{"compound": "NiTe", "space_group": "R3m", "system": "(11-20) surface, 20.7 Å film", "method": "r²SCAN", "work function [eV]": 4.71}
{"compound": "Cs4PtO4", "system": "(010) film, about 13 Å thick (on the ordered crystal's own axes), with S for the outermost O", "method": "GGA-PBEsol", "work function [eV]": 3.63}
{"compound": "La4Ag3Sn", "space_group": "No. 139", "system": "(100) face, 10.8 Å film", "method": "LDA", "work function [eV]": 3.26}
{"compound": "SrAg2Zn", "space_group": "R3m", "system": "(11-20) surface, 9.1 Å film", "method": "HSE", "work function [eV]": 3.37}
{"compound": "Hf2Sb", "space_group": "No. 139", "system": "(001) face, 9.4 Å film", "method": "r2SCAN+rVV10", "work function [eV]": 4.26}
{"compound": "Cu2SbTe3", "space_group": "No. 9", "system": "(010) face, 7.3 Å film", "method": "mBEEF", "work function [eV]": 5.29}
{"compound": "Pd4As", "space_group": "No. 114", "system": "(001) face, 8.5 Å film", "method": "r2SCAN+SOC", "work function [eV]": 4.64}
{"compound": "LuAlSi", "space_group": "No. 63", "system": "(100) face, 7.9 Å film", "method": "r2SCAN+SOC", "work function [eV]": 3.78}
{"compound": "W5Mo4", "system": "thin (100)-oriented layer, about 9 Å thick, with Ru for the outermost W", "method": "HSEsol+SOC", "work function [eV]": 4.01}
{"compound": "SrCa2Zn2", "space_group": "No. 139", "system": "(100) face, 7.4 Å film", "method": "r²SCAN", "work function [eV]": 2.66}
{"compound": "CoPdAs6", "space_group": "No. 12", "system": "(110) face, 8.9 Å film", "method": "HSE", "work function [eV]": 4.86}
{"compound": "Cu4Al", "space_group": "No. 164", "system": "(10-10) face, 9.1 Å film", "method": "HSE12s", "work function [eV]": 4.34}
{"compound": "CaMnNiP2", "space_group": "No. 119", "system": "(100) face, 3.8 Å film", "method": "HSE", "remark": "doubtful", "work function [eV]": 3.49}
{"compound": "Ta5Ni8", "space_group": "No. 166", "system": "(10-11) face, 12.2 Å film", "method": "GGA-PBEsol", "work function [eV]": 4.60}
{"compound": "Y3Ag2In", "space_group": "No. 123", "system": "(110) face, 10.2 Å film", "method": "r2SCAN+SOC", "work function [eV]": 3.51}
{"compound": "Ti2Co2Pd", "space_group": "P4/mbm", "system": "(100) surface, 6.7 Å film", "method": "HSE", "work function [eV]": 3.84}